Relaxed structures from a DFT study of interstitial Ag at the Te core of the 30° Shockley partial in CdTe (F-43m)

They can include metastable forms and reference structures, such as a clean host or a free molecule. Learned potentials proposed many of the starting structures, and made any amorphous part.

The defect in the dipole's cell (AgCd288Te288, charge +3), relaxed in r2SCAN:
577
Lattice="24.8616 -22.7179 1.0841 23.4425 22.7179 -1.3517 0 0 18.5481" pbc="T T T"
Cd 33.168 11.843 -0.655
Cd 17.098 11.764 -0.556
Te 17.131 14.618 -0.551
Te 27.874 7.076 -0.453
Cd 30.532 8.044 -0.526
Te 22.477 10.838 -0.488
Te 30.51 10.874 -0.546
Cd 25.154 11.793 -0.487
Te 25.178 14.632 -0.459
Cd 19.823 15.549 -0.47
Cd 27.85 15.599 -0.501
Cd 27.948 4.245 -0.358
Cd 22.494 8 -0.45
Te 19.891 18.397 -0.386
Te 27.916 18.439 -0.412
Cd 22.583 19.361 -0.368
Te 22.841 -0.491 -0.079
Te 30.881 -0.508 -0.133
Cd 25.509 0.459 -0.119
Cd 33.494 0.514 -0.132
Cd 17.674 0.521 0.001
Te 28.436 -4.271 0.072
Cd 23.041 -3.322 0.099
Cd 31.113 -3.345 0.108
Te 20.367 -4.266 0.209
Te 36.63 -4.211 0.202
Cd 20.44 -7.106 0.277
Cd 36.607 -7.092 0.314
Te 17.758 -8.018 0.441
Te 15.062 -0.575 0.406
Cd 15.059 -3.43 0.452
Cd 12.401 -7.147 0.623
Cd 39.34 -3.39 0.609
Te 9.725 -8.047 0.749
Te 12.399 -4.312 0.727
Cd 7.139 -3.298 0.864
Te 39.6 -0.513 0.915
Te 47.606 -0.513 0.852
Cd 44.955 0.454 0.917
Te 7.342 -0.458 0.999
Cd 12.466 0.573 1.003
Cd 4.665 0.486 1.082
Te 4.875 3.319 1.309
Cd 7.563 4.272 1.309
Cd 39.953 4.363 1.326
Te 12.977 3.327 1.408
Te 7.644 7.112 1.415
Te 39.926 7.167 1.414
Cd 10.33 8.05 1.494
Cd 37.24 0.751 1.567
Te 37.251 3.506 1.638
Cd 34.534 8.117 1.632
Cd 13.069 11.804 1.624
Cd 15.73 4.117 1.714
Te 15.735 6.98 1.717
Te 34.532 10.934 1.652
Te 31.895 7.11 1.787
Cd 18.418 7.954 1.816
Te 18.434 10.805 1.77
Te 26.495 10.851 1.831
Cd 21.118 11.757 1.828
Cd 29.163 11.815 1.777
Te 21.155 14.604 1.848
Te 29.178 14.651 1.813
Te 21.243 3.273 1.93
Cd 31.935 4.288 1.868
Te 23.844 7.059 1.876
Cd 26.518 8.015 1.863
Cd 23.835 15.565 1.861
Te 23.903 18.407 1.945
Cd 26.578 19.386 1.911
Te 29.306 3.289 1.964
Cd 23.925 4.225 1.97
Te 26.891 -0.503 2.186
Te 34.873 -0.505 2.199
Cd 21.509 0.458 2.244
Cd 29.54 0.467 2.172
Cd 24.4 -18.461 2.438
Te 24.409 -4.278 2.402
Te 32.503 -4.259 2.439
Cd 27.079 -3.335 2.383
Te 18.832 -0.497 2.402
Te 21.72 -19.436 2.517
Te 24.473 -15.626 2.531
Cd 27.152 -14.666 2.488
Te 27.181 -11.826 2.525
Cd 29.862 -10.884 2.524
Te 29.859 -8.038 2.494
Cd 24.48 -7.115 2.501
Cd 32.542 -7.117 2.536
Cd 35.196 -3.372 2.484
Cd 19.045 -3.333 2.533
Cd 19.177 -14.653 2.629
Te 35.236 -11.82 2.594
Cd 21.838 -10.892 2.585
Te 21.806 -8.059 2.57
Te 37.952 -8.048 2.65
Te 19.16 -11.831 2.678
Cd 40.651 -7.157 2.848
Cd 16.417 -7.085 2.777
Te 16.364 -4.234 2.832
Cd 13.775 -10.879 2.864
Te 13.757 -8.049 2.933
Te 40.707 -4.294 2.926
Cd 43.421 -3.376 3.016
Cd 8.399 -7.098 3.078
Cd 11.124 -3.351 3.078
Te 8.447 -4.261 3.178
Te 43.603 -0.528 3.225
Cd 40.991 0.503 3.239
Te 11.307 -0.503 3.318
Cd 8.637 0.506 3.348
Te 3.293 -0.489 3.371
Cd 0.632 0.468 3.441
Te 8.908 3.327 3.637
Te 41.185 3.307 3.629
Cd 11.601 4.276 3.716
Cd 38.585 8.089 3.747
Te 11.675 7.108 3.825
Te 35.896 7.202 3.94
Cd 35.855 4.404 3.97
Cd 14.386 7.974 4.015
Te 14.407 10.831 3.956
Cd 33.167 11.836 3.979
Te 17.133 3.184 4.115
Te 19.785 7.015 4.144
Cd 30.535 8.043 4.108
Te 22.464 10.818 4.148
Te 30.508 10.872 4.089
Cd 17.095 11.763 4.08
Cd 25.141 11.779 4.15
Te 17.128 14.617 4.086
Cd 27.836 15.59 4.137
Te 33.282 3.314 4.194
Cd 19.838 4.175 4.223
Te 27.877 7.078 4.181
Cd 22.47 7.976 4.186
Te 25.166 14.62 4.177
Cd 19.82 15.548 4.166
Te 19.885 18.396 4.25
Te 27.892 18.429 4.223
Te 25.301 3.284 4.293
Cd 27.959 4.249 4.275
Cd 22.576 19.361 4.268
Te 22.927 -0.512 4.514
Te 30.881 -0.509 4.508
Cd 25.577 0.465 4.497
Cd 33.495 0.51 4.508
Cd 28.394 -18.446 4.713
Te 28.438 -4.271 4.711
Cd 23.083 -3.343 4.725
Cd 31.116 -3.346 4.745
Te 25.712 -19.419 4.753
Cd 20.43 -18.457 4.844
Te 28.481 -15.608 4.805
Cd 31.164 -14.655 4.815
Te 31.209 -11.811 4.848
Cd 25.841 -10.89 4.845
Te 25.822 -8.05 4.822
Cd 28.5 -7.114 4.808
Te 20.424 -4.314 4.806
Te 36.629 -4.209 4.839
Cd 17.616 0.48 4.802
Te 20.473 -15.628 4.941
Cd 23.153 -14.673 4.856
Te 23.163 -11.838 4.901
Cd 33.895 -10.875 4.909
Te 33.915 -8.019 4.867
Cd 20.473 -7.15 4.901
Cd 17.816 -10.937 5.006
Te 17.806 -8.11 5.018
Cd 36.606 -7.09 4.953
Te 15.122 -11.81 5.168
Cd 39.34 -3.389 5.246
Cd 12.403 -7.169 5.269
Cd 15.068 -3.511 5.258
Te 9.723 -8.055 5.387
Te 12.391 -4.333 5.395
Cd 7.112 -3.305 5.505
Te 47.598 -0.513 5.484
Te 7.244 -0.464 5.617
Te 39.603 -0.513 5.553
Cd 44.947 0.453 5.554
Cd 4.585 0.499 5.701
Cd 12.432 0.569 5.685
Te 4.857 3.325 5.949
Te 15.036 -0.669 6.027
Te 12.979 3.317 6.048
Cd 7.548 4.28 5.955
Cd 39.953 4.36 5.965
Te 7.637 7.118 6.053
Te 39.927 7.164 6.053
Cd 10.329 8.039 6.149
Cd 37.243 0.749 6.207
Te 37.251 3.505 6.276
Cd 34.529 8.101 6.27
Te 34.519 10.917 6.289
Cd 13.067 11.8 6.265
Cd 15.734 4.135 6.385
Te 15.73 6.989 6.35
Te 31.889 7.103 6.425
Te 18.432 10.803 6.404
Cd 29.162 11.807 6.414
Te 29.165 14.641 6.45
Cd 31.934 4.282 6.507
Te 23.849 7.068 6.51
Cd 18.418 7.953 6.451
Cd 26.523 8.017 6.498
Te 26.493 10.85 6.467
Cd 21.116 11.755 6.464
Te 21.15 14.601 6.484
Cd 23.83 15.563 6.498
Cd 26.567 19.388 6.55
Te 21.269 3.28 6.555
Te 29.305 3.286 6.601
Cd 23.946 4.239 6.597
Te 23.893 18.406 6.582
Te 26.89 -0.499 6.84
Te 34.875 -0.505 6.839
Cd 21.703 0.491 6.843
Cd 29.54 0.464 6.816
Cd 27.087 -3.331 7.023
Te 19.085 -0.575 6.951
Cd 24.394 -18.458 7.077
Cd 27.148 -14.664 7.127
Te 29.857 -8.036 7.134
Cd 24.483 -7.117 7.144
Te 24.418 -4.279 7.051
Te 32.502 -4.257 7.079
Cd 35.196 -3.372 7.123
Te 21.715 -19.437 7.156
Te 24.469 -15.624 7.171
Te 27.178 -11.824 7.165
Te 35.235 -11.829 7.236
Cd 21.835 -10.898 7.227
Cd 29.859 -10.883 7.165
Te 21.81 -8.064 7.222
Cd 32.54 -7.114 7.178
Cd 19.138 -3.414 7.151
Cd 19.179 -14.656 7.273
Te 19.156 -11.835 7.331
Te 37.95 -8.052 7.287
Cd 16.471 -7.346 7.384
Te 16.544 -4.519 7.398
Cd 13.762 -10.914 7.503
Cd 40.649 -7.159 7.486
Te 13.754 -8.089 7.572
Te 40.705 -4.296 7.564
Cd 8.387 -7.12 7.717
Cd 11.07 -3.359 7.724
Cd 43.419 -3.377 7.655
Te 8.407 -4.287 7.811
Te 11.059 -0.511 7.872
Te 43.605 -0.529 7.866
Cd 40.992 0.501 7.879
Te 3.268 -0.487 8.015
Cd 8.441 0.548 7.981
Cd 0.611 0.468 8.082
Te 8.894 3.339 8.281
Te 41.184 3.305 8.268
Cd 11.618 4.238 8.385
Cd 38.585 8.087 8.388
Te 11.677 7.076 8.471
Cd 35.856 4.402 8.609
Te 35.896 7.2 8.579
Te 14.405 10.821 8.594
Cd 33.172 11.843 8.618
Te 17.209 3.226 8.722
Cd 14.383 7.962 8.66
Cd 30.537 8.046 8.747
Te 30.513 10.875 8.727
Cd 17.092 11.757 8.717
Te 17.126 14.612 8.722
Te 15.087 -0.69 8.834
Te 33.283 3.314 8.833
Te 19.804 7.047 8.777
Te 27.879 7.08 8.818
Cd 22.489 7.993 8.826
Te 22.469 10.831 8.786
Cd 25.146 11.784 8.788
Te 25.163 14.623 8.814
Cd 19.818 15.545 8.803
Cd 27.833 15.587 8.775
Te 25.302 3.288 8.93
Cd 19.893 4.215 8.857
Cd 27.96 4.251 8.912
Te 19.884 18.394 8.888
Te 27.88 18.424 8.86
Cd 22.574 19.361 8.908
Cd 33.497 0.51 9.148
Te 22.927 -0.501 9.2
Te 30.882 -0.507 9.152
Cd 17.718 0.47 9.177
Cd 25.579 0.47 9.162
Te 25.703 -19.418 9.392
Cd 28.383 -18.44 9.356
Te 28.477 -15.603 9.445
Cd 28.498 -7.112 9.449
Te 28.437 -4.269 9.355
Cd 23.1 -3.333 9.374
Cd 31.115 -3.344 9.386
Cd 20.428 -18.457 9.485
Cd 23.151 -14.672 9.498
Cd 31.162 -14.656 9.459
Te 23.16 -11.836 9.546
Te 31.208 -11.811 9.487
Cd 25.838 -10.889 9.487
Te 25.821 -8.048 9.468
Te 33.915 -8.024 9.506
Te 20.444 -4.31 9.487
Te 36.628 -4.21 9.478
Te 20.472 -15.628 9.587
Cd 33.896 -10.882 9.552
Cd 20.476 -7.146 9.551
Cd 36.604 -7.091 9.591
Cd 15.111 -3.522 9.598
Cd 17.824 -10.954 9.68
Te 17.82 -8.13 9.721
Te 15.123 -11.813 9.811
Cd 12.414 -7.137 9.9
Cd 39.339 -3.39 9.885
Te 9.736 -8.048 10.02
Te 12.429 -4.303 9.995
Cd 7.101 -3.316 10.144
Te 47.6 -0.513 10.135
Cd 12.48 0.516 10.079
Te 39.604 -0.514 10.193
Cd 44.949 0.453 10.197
Te 7.179 -0.478 10.276
Cd 4.539 0.507 10.358
Te 4.855 3.329 10.586
Cd 7.551 4.281 10.609
Cd 39.953 4.36 10.605
Te 13.058 3.23 10.663
Te 7.639 7.118 10.694
Te 39.928 7.164 10.694
Cd 37.244 0.749 10.849
Cd 10.34 8.019 10.799
Te 37.251 3.505 10.916
Cd 34.533 8.114 10.907
Te 34.53 10.93 10.927
Cd 13.066 11.798 10.901
Cd 15.801 4.11 11.017
Te 15.739 6.972 10.983
Te 18.433 10.805 11.041
Cd 31.936 4.287 11.144
Te 23.853 7.064 11.147
Te 31.894 7.109 11.063
Cd 18.419 7.954 11.088
Cd 26.525 8.017 11.136
Te 26.498 10.852 11.104
Cd 21.116 11.758 11.103
Cd 29.166 11.812 11.051
Te 21.151 14.604 11.122
Te 29.175 14.646 11.083
Cd 23.831 15.564 11.138
Te 21.265 3.283 11.198
Te 29.306 3.29 11.24
Cd 23.943 4.231 11.237
Te 23.895 18.406 11.221
Cd 26.57 19.385 11.191
Te 18.879 -0.516 11.55
Te 26.895 -0.499 11.494
Te 34.875 -0.504 11.48
Cd 21.538 0.468 11.472
Cd 29.543 0.47 11.461
Cd 24.39 -18.457 11.718
Te 24.415 -4.273 11.708
Te 32.502 -4.256 11.718
Cd 27.085 -3.332 11.67
Te 21.712 -19.436 11.798
Te 24.468 -15.622 11.812
Cd 27.146 -14.662 11.769
Te 27.176 -11.822 11.805
Cd 29.857 -10.881 11.803
Te 29.856 -8.035 11.773
Cd 24.481 -7.111 11.789
Cd 32.539 -7.112 11.814
Cd 19.064 -3.35 11.764
Cd 35.195 -3.371 11.761
Cd 19.181 -14.66 11.923
Te 35.239 -11.845 11.873
Cd 21.837 -10.889 11.874
Te 21.808 -8.056 11.877
Te 37.951 -8.054 11.923
Te 19.163 -11.839 11.998
Cd 16.435 -7.158 12
Te 16.416 -4.324 11.962
Cd 13.77 -10.879 12.137
Cd 40.649 -7.161 12.122
Te 13.756 -8.052 12.208
Te 40.706 -4.298 12.201
Cd 8.396 -7.108 12.346
Cd 43.42 -3.379 12.294
Cd 11.104 -3.31 12.338
Te 8.442 -4.277 12.433
Te 11.21 -0.491 12.385
Te 43.606 -0.531 12.508
Cd 8.586 0.506 12.534
Cd 40.995 0.503 12.518
Te 3.274 -0.492 12.685
Cd 0.617 0.466 12.736
Te 8.933 3.315 12.9
Te 41.186 3.307 12.908
Cd 11.685 4.141 13.02
Cd 38.587 8.102 13.022
Te 11.695 7.015 13.094
Cd 35.855 4.41 13.246
Te 35.899 7.208 13.216
Te 14.406 10.817 13.227
Cd 14.38 7.957 13.285
Cd 33.173 11.847 13.254
Te 17.213 3.225 13.38
Te 19.809 7.052 13.414
Cd 30.537 8.047 13.385
Te 22.476 10.836 13.422
Te 30.514 10.876 13.364
Cd 17.092 11.758 13.353
Cd 25.153 11.791 13.424
Te 17.128 14.613 13.359
Cd 19.819 15.547 13.442
Cd 27.846 15.596 13.409
Te 33.283 3.317 13.471
Cd 19.884 4.217 13.498
Te 27.879 7.078 13.456
Cd 22.493 7.997 13.46
Te 25.175 14.63 13.45
Te 19.888 18.396 13.527
Te 27.907 18.435 13.494
Cd 22.58 19.359 13.55
Te 25.296 3.286 13.571
Cd 27.955 4.248 13.551
Te 14.936 -0.612 13.747
Te 22.863 -0.494 13.807
Te 30.881 -0.506 13.795
Cd 25.526 0.463 13.785
Cd 33.495 0.514 13.788
Cd 17.539 0.425 13.885
Te 25.705 -19.419 14.028
Cd 28.385 -18.444 13.994
Te 28.436 -4.268 14
Cd 23.046 -3.325 14.007
Cd 31.114 -3.343 14.025
Cd 20.43 -18.455 14.129
Te 28.48 -15.607 14.082
Cd 23.152 -14.668 14.14
Cd 31.162 -14.653 14.096
Te 31.21 -11.81 14.121
Cd 25.839 -10.886 14.128
Te 25.82 -8.046 14.111
Te 33.917 -8.022 14.138
Cd 28.498 -7.111 14.089
Te 20.376 -4.27 14.107
Te 36.63 -4.211 14.113
Te 20.474 -15.626 14.237
Te 23.162 -11.832 14.19
Cd 33.898 -10.877 14.178
Cd 20.448 -7.107 14.183
Cd 36.607 -7.092 14.227
Cd 17.806 -10.88 14.306
Te 17.776 -8.05 14.329
Cd 15.086 -3.374 14.296
Te 15.122 -11.796 14.444
Cd 12.403 -7.113 14.536
Cd 39.34 -3.39 14.521
Te 12.415 -4.285 14.637
Te 9.733 -8.044 14.655
Ag 12.208 0.646 14.666
Cd 7.132 -3.307 14.764
Te 39.602 -0.513 14.827
Te 47.605 -0.516 14.784
Cd 44.953 0.449 14.838
Te 7.302 -0.466 14.882
Cd 4.637 0.491 14.986
Te 4.875 3.321 15.214
Cd 7.569 4.273 15.207
Cd 39.956 4.371 15.24
Te 7.649 7.112 15.321
Te 39.928 7.176 15.328
Te 13.053 3.226 15.365
Cd 10.348 8.025 15.386
Cd 37.245 0.757 15.482
Cd 34.531 8.115 15.544
Cd 13.07 11.795 15.534
Te 37.254 3.512 15.551
Cd 15.752 4.156 15.613
Te 15.747 7.009 15.621
Te 34.526 10.932 15.565
Te 31.892 7.108 15.701
Cd 18.431 7.969 15.721
Te 18.44 10.818 15.678
Te 26.501 10.855 15.741
Cd 21.124 11.766 15.738
Cd 29.169 11.817 15.687
Te 29.18 14.652 15.722
Te 21.262 3.287 15.839
Cd 31.93 4.285 15.782
Te 23.853 7.069 15.785
Cd 26.526 8.02 15.773
Te 21.16 14.612 15.759
Cd 23.841 15.57 15.773
Cd 26.592 19.391 15.825
Te 29.299 3.288 15.879
Cd 23.938 4.236 15.878
Te 23.914 18.412 15.858
Te 26.859 -0.496 16.12
Te 34.881 -0.503 16.114
Cd 21.545 0.472 16.119
Cd 29.514 0.465 16.092
Te 18.887 -0.505 16.214
Te 24.387 -4.265 16.333
Cd 27.062 -3.328 16.302
Te 21.72 -19.441 16.434
Cd 24.398 -18.462 16.357
Te 24.474 -15.627 16.447
Cd 27.152 -14.666 16.407
Te 27.184 -11.827 16.44
Cd 29.863 -10.884 16.439
Te 29.862 -8.038 16.408
Cd 24.466 -7.103 16.422
Cd 32.543 -7.113 16.449
Te 32.507 -4.257 16.353
Cd 35.199 -3.371 16.397
Cd 19.039 -3.338 16.429
Cd 14.252 -0.284 16.371
Te 35.241 -11.84 16.497
Cd 21.826 -10.871 16.506
Te 21.787 -8.036 16.503
Cd 19.172 -14.621 16.555
Te 19.144 -11.796 16.623
Te 37.952 -8.056 16.559
Te 16.383 -4.297 16.643
Cd 16.426 -7.133 16.653
Cd 13.766 -10.876 16.771
Te 13.751 -8.05 16.838
Cd 40.65 -7.161 16.76
Te 40.706 -4.297 16.838
Cd 43.419 -3.379 16.93
Cd 8.402 -7.101 16.982
Cd 11.098 -3.311 16.978
Te 8.44 -4.266 17.076
Te 11.273 -0.463 17.138
Te 43.6 -0.531 17.143
Cd 8.584 0.546 17.195
Cd 40.99 0.504 17.151
Te 3.324 -0.486 17.308
Cd 0.658 0.463 17.366
Te 8.926 3.345 17.534
Te 41.186 3.308 17.541
Cd 11.644 4.27 17.582
Te 11.683 7.104 17.731
Cd 38.588 8.107 17.659
Cd 35.857 4.412 17.881
Te 35.9 7.211 17.852
Cd 14.392 7.971 17.928
Te 14.411 10.83 17.868
Te 17.194 3.263 18.003
Te 33.285 3.318 18.105
Cd 19.882 4.23 18.133
Te 19.808 7.061 18.054
Te 25.288 3.284 18.211
Cd 28.403 -18.451 18.623
Te 25.72 -19.421 18.664
Te 28.488 -15.613 18.717
Cd 31.172 -14.662 18.725
Te 25.822 -8.049 18.731
Cd 28.499 -7.113 18.719
Cd 20.43 -18.456 18.756
Cd 23.154 -14.67 18.768
Te 23.164 -11.835 18.809
Te 31.214 -11.817 18.758
Cd 25.841 -10.889 18.757
Cd 33.9 -10.882 18.808
Te 33.918 -8.025 18.774
Te 20.475 -15.627 18.851
Cd 17.798 -10.852 18.948
Te 15.122 -11.79 19.079
